Computed values

| compound | case | method | remark | O 1s BE shift (initial state only) vs. mean O BE of the defect-free film [eV] | defect-induced initial-state shift in the O 1s binding energy of the same atom [eV] |
|---|---|---|---|---|---|
| amorphous InGaZnO4 of low density (5.24 g/cm³) | O atom (bonded to 2 Ga and 1 Zn; 2.65 Å from the defect) at interstitial H (charge -1; as a hydroxyl; nearest metals Zn at 2.5 Å, Ga at 2.5 Å, In at 2.6 Å, In at 2.7 Å and Zn at 3.0 Å) | DFT-r2SCAN | not checked against measurements; a learned potential made the glass; metals trap two of the electrons, and in HSE06 such forms are almost never as stable as charge +1; includes a lasting rearrangement of the glass; without the cell's charged background, about 0.2 eV higher per unit of positive charge; with the core hole its sign may differ | -0.15 | -0.09 |